{"compound": "I-42m Ag2ZnSnS4(001) on P4/nmm WO3(001)", "method": "r²SCAN+rVV10 with HSE06 band edges", "band offset VBM(film) − VBM(substrate) [eV]": 1.71, "band offset CBM(film) − CBM(substrate) [eV]": 1.38}